Simulation summary

1. pristine AlN (10$\bar{1}$0) facet, surface Al atom (bonded to 3 N, and to O of the adsorbate; level with the adsorbate-free surface's top heavy atom) beside intact adsorbed CO2, adsorbed at a surface density of 1.08 × 10¹⁴ per cm²: r2SCAN ΔSCF on r2SCAN+rVV10 geometries (remark: its lab check passed, but had no case like this; its calibration, in a metal, may not carry over) core-level Al 2p3/2 binding energy (from the vacuum level of the adsorbate-free surface, calibrated to one measured line) 79.14 eV
2. pristine α-Al$_{2}$O$_{3}$(0001), Al atom (bonded to 3 Cl, and to 3 O of the surface) of intact adsorbed AlCl3, adsorbed at a surface density of 0.73 × 10¹⁴ per cm²: PBEsol ΔSCF on r2SCAN+rVV10 geometries (remark: its lab check passed, but had no case like this; its calibration, in a metal, may not carry over) core-level Al 2p3/2 binding energy (from the vacuum level of the adsorbate-free surface, calibrated to one measured line) 80.37 eV
3. bare RuAl(110), surface Al atom (bonded to 6 Ru and 3 Al, and to S of the adsorbate; level with the adsorbate-free surface's top heavy atom) beside reacted H2S (split into S (on Al and Ru) and 2 × H (on Ru)), coverage 1.00 per nm²: r2SCAN ΔSCF on r2SCAN+rVV10 geometries (remark: its lab check passed, but had no case like this; its calibration, in a metal, may not carry over; other products may be lower) core-level Al 2p3/2 binding energy (from the Fermi level, calibrated to one measured line) 72.15 eV
4. pristine NiAl (110) facet, surface Al atom (bonded to 6 Ni and 3 Al, and to F of the adsorbate; 0.1 Å above the adsorbate-free surface's top heavy atom) beside reacted CF2 (split into CF (on Al and Ni) and F (on Al)), adsorbed at a surface density of 1.08 × 10¹⁴ per cm²: RPBE ΔSCF on r2SCAN+rVV10 geometries (remark: its lab check passed, but had no case like this; its calibration, in a metal, may not carry over; other products may be lower) core-level Al 2p3/2 binding energy (from the Fermi level, calibrated to one measured line) 72.93 eV